Computed values

r²SCAN+rVV10 shifted to the HSE06 gap predicts that K2PaTe3 [C2/m] has a refractive index at 589 nm (perpendicular to the ab plane) of 2.26, a refractive index at 589 nm (along b) of 2.39 and a refractive index at 589 nm (along a) of 2.39.
r2SCAN meta-GGA gives Ta4W5Mo4 [C2/m] a resistivity times mean free path along worst axis of 11.8 ×10⁻¹⁶ Ω m².